{"formula": "the gas-phase reaction CaI2 → CaI + I", "xc": "PBE0-D3(BJ)", "remark": "not checked against measurements", "bond dissociation enthalpy (BDE) at 298 K [kJ/mol]": 349.6, "reaction entropy at 298 K and 1 bar [J/(mol K)]": 123}
{"formula": "the gas-phase reaction BiH2(NHMe) → BiH2 + NHMe", "xc": "CCSD(T)//PBE0-D3(BJ)", "remark": "not checked against measurements", "bond dissociation enthalpy (BDE) at 298 K [kJ/mol]": 190.9}
{"formula": "gas-phase reaction HfCpMe3 → HfCpMe2 + Me", "xc": "ωB97M(2)//PBE0-D3(BJ)", "remark": "not checked against measurements", "bond dissociation enthalpy (BDE) at 298 K [kJ/mol]": 332.8}
{"formula": "gas-phase reaction SeH(OiPr) → SeH + OiPr", "xc": "PBE0-D3(BJ)", "remark": "not checked against measurements", "bond dissociation enthalpy (BDE) at 298 K [kJ/mol]": 209.3, "reaction entropy at 298 K and 1 bar [J/(mol K)]": 151}
{"formula": "gas-phase reaction TiPh(OMe)3 → Ti(OMe)3 + Ph", "xc": "ωB97M(2)//PBE0-D3(BJ)", "remark": "not checked against measurements", "bond dissociation enthalpy (BDE) at 298 K [kJ/mol]": 287.5}
{"formula": "gas-phase reaction Si(nBu)Cl3 → SiCl3 + nBu", "xc": "ωB97M(2)//PBE0-D3(BJ)", "bond dissociation enthalpy (BDE) at 298 K [kJ/mol]": 391.1}
{"formula": "the gas-phase reaction AlMe2Cl(thf) → AlMe2Cl + THF", "case": "thf: tetrahydrofuran", "xc": "PBE0-D3(BJ)", "remark": "this method missed its lab check", "bond dissociation enthalpy (BDE) at 298 K [kJ/mol]": 110.5, "reaction entropy at 298 K and 1 bar [J/(mol K)]": 178}
{"formula": "gas-phase reaction Zr(iBu)(NMe2)3 → Zr(NMe2)3 + iBu", "xc": "PBE0-D3(BJ)", "remark": "not checked against measurements", "bond dissociation enthalpy (BDE) at 298 K [kJ/mol]": 280.9, "reaction entropy at 298 K and 1 bar [J/(mol K)]": 194}
{"formula": "gas-phase reaction Fe(C6H6)(dmbd) → Fe(dmbd) + C6H6", "case": "dmbd: 2,3-dimethylbutadiene", "xc": "r2SCAN-D4//PBE0-D3(BJ)", "remark": "not checked against measurements", "bond dissociation enthalpy (BDE) at 298 K [kJ/mol]": 241.5}
{"formula": "gas-phase reaction Hf(SiH3)Cl3 → HfCl3 + SiH3", "xc": "PBE0-D3(BJ)", "remark": "not checked against measurements", "bond dissociation enthalpy (BDE) at 298 K [kJ/mol]": 251.3, "reaction entropy at 298 K and 1 bar [J/(mol K)]": 154}
{"formula": "gas-phase reaction SnCl2(PMe3) → SnCl2 + PMe3", "xc": "ωB97M(2)//PBE0-D3(BJ)", "remark": "not checked against measurements", "bond dissociation enthalpy (BDE) at 298 K [kJ/mol]": 103.6}
{"formula": "the gas-phase reaction Bi(NiPr2)3 → Bi(NiPr2)2 + NiPr2", "xc": "PBE0-D3(BJ)", "remark": "not checked against measurements", "bond dissociation enthalpy (BDE) at 298 K [kJ/mol]": 150.1, "reaction entropy at 298 K and 1 bar [J/(mol K)]": 236}